DFT results

## bare Si(100), with buckled dimers (p(2×2)), surface Si atom (bonded to 3 Si, and to Si of the adsorbate; 0.2 Å below the adsorbate-free surface's top heavy atom) beside the adsorbed product of the step SiMe3Cl → SiMe3* + Cl*, coverage 0.85 per nm²
PBEsol ΔSCF on r²SCAN+rVV10 geometries results
remark: its lab check passed, but had no case like this; the product may have lower forms
silicon 2p3/2 ionisation energy referred to the adsorbate-free surface's vacuum level after calibration against a single measured line: 104.28 eV
Si 2p3/2 CLS relative to the substrate component: -0.06 eV